Computed values

crystal  system  theory  remark  energy of incorporation, negative when favorable [eV]
clean GaP(110)  reaction Al (adatom) + Ga (top layer) → Al (top layer) + Ga (adatom) (incorporation of an adatom), 1.25 nm² cell  HSE06-D3(BJ)//r2SCAN+rVV10  not checked against measurements  -0.72